## Fr2AsOF5 (I4mm, #107), (100) facet, d_slab = 9.5 Å
SCAN results
electron affinity: 2.17 eV

## FrRb4H5 (Immm, #71), (100) facet, d_slab = 8.5 Å
PBEsol results
electron affinity: 0.88 eV

## Li2O (Fm-3m), (110) surface, 4.9 Å film
r2SCAN results
electron affinity: 1.42 eV

## VSCl (C2/m), sheet, 1 layer
r2SCAN+D3(BJ) results
electron affinity: 5.14 eV

## La2S3 (C2/m), (010) surface, 18.9 Å film
PBEsol results
electron affinity: 2.87 eV

## ordered Ga0.5Al0.5Sb (I-42d, #122), (110) facet, d_slab = 8.7 Å
PBEsol results
electron affinity: 4.12 eV

## Rb2LiTiCl6 (P-3m1, #164), (10-10) facet, d_slab = 18.1 Å
HSE06 results
electron affinity: 2.65 eV

## GeSiS3 (P21/c, #14), sheet, thickness 1 layer
HSE06 results
electron affinity: 3.08 eV

## Ra2PdO3 (Immm, #71), (010) facet, d_slab = 8.2 Å
r2SCAN results
electron affinity: 2.37 eV

## InGaSe3 (P21/m, #11), sheet, 2-layer-thick film
LDA results
electron affinity: 5.09 eV

## AgCuGeSe3 (Cc, #9), (010) facet, d_slab = 6.0 Å
HSE06 results
electron affinity: 5.43 eV

## Pb3SnS2Se2 (P4/mmm), (110) surface, 11.9 Å film
HSE06 results
electron affinity: 3.00 eV

## CdSnO2 (P21/m, #11), (110) facet, d_slab = 8.3 Å
HSE12 results
electron affinity: 3.06 eV

## ordered HfS1.5Se0.5 (Pm, #6), sheet, thickness 1 layer
r2SCAN+rVV10 results
electron affinity: 5.03 eV

## gallium phosphide (P42/mnm, #136), (100) facet, d_slab = 13.3 Å
r2SCAN results
electron affinity: 3.91 eV
lab value: GaP (F-43m): electron affinity 3.4 eV ((100) face, cleaned and annealed surface, UV photoemission)

## MgCdS2 (R3m), (11-20) surface, 10.2 Å film
HISS results
electron affinity: 3.40 eV